Computed values

DFT-r2SCAN gives MgTa2(BO3)4 (P-1) a formation energy of -2.77 eV per atom.
DFT-r2SCAN predicts that SrGa6 (P4/mmm) has a formation energy of -0.30 eV per atom.
r2SCAN+rVV10 gives Hg2BrCl (I4mm) a formation energy of -0.61 eV per atom.
DFT-r2SCAN predicts that KLi3(NO3)4 (R32) has a formation energy of -1.01 eV per atom.
DFT-r2SCAN predicts that beta-SnWO4 has a formation energy of -2.00 eV per atom. In the lab, SnWO4 (phase not stated) shows a formation enthalpy of -1163 kJ/mol (298 K).
optB86b-vdW gives Ca3Cu2O4Cl2 (I4/mmm) a formation energy of -2.17 eV per atom.
r2SCAN+rVV10 gives SnOsSe (Pmn21) a formation energy of -0.13 eV per atom.
DFT-r2SCAN gives Rb2Pb2O3 (I213) a formation energy of -1.40 eV per atom.
DFT-r2SCAN predicts that BaTiB2O6 (Pmn21) has a formation energy of -3.00 eV per atom.
r2SCAN+rVV10 gives Zn2GeSe4 (P-42m) a formation energy of -0.58 eV per atom.
DFT-r2SCAN gives olivine-type NaLuGeO4 a formation energy of -2.67 eV per atom.
r2SCAN+D4 gives cubic ScF3 a formation energy of -4.28 eV per atom. Experiment gives it a formation enthalpy of -1629.2 kJ/mol (298 K).
DFT-r2SCAN gives Zr3InB (Pm-3m) a formation energy of -0.51 eV per atom.
DFT-r2SCAN gives Chevrel phase InMo6Se8 (R-3) a formation energy of -0.58 eV per atom.
DFT-r2SCAN gives LiBeSi2P (P3m1) a formation energy of -0.28 eV per atom.
DFT-r2SCAN gives Ba2PbThO6 (R-3) a formation energy of -2.79 eV per atom.